* Y3Si5 (P-62m): r2SCAN magnetic moment per atom 0.00 μB per atom
* ordered AgBr0.25Cl0.75 (Pm-3m, No. 221): r2SCAN+rVV10 magnetic moment per atom 0.00 μB per atom
* CdI2-type TiTe2: rev-vdW-DF2 magnetic moment per atom 0.00 μB per atom
* NbTlO4 (P2/c, No. 13): r2SCAN magnetic moment per atom 0.00 μB per atom
* Zr3Mn3AlAs2 (P-62m): r2SCAN magnetic moment per atom 0.91 μB per atom
* MoTl2S4 (I-42m, No. 121): r2SCAN+rVV10 magnetic moment per atom 0.00 μB per atom
* Ni5Np (P6/mmm, No. 191): r2SCAN magnetic moment per atom 0.30 μB per atom
* HoNaRb2Cl6 (I4/m, No. 87): r2SCAN+rVV10 (remark: 4f moments left out) magnetic moment per atom 0.00 μB per atom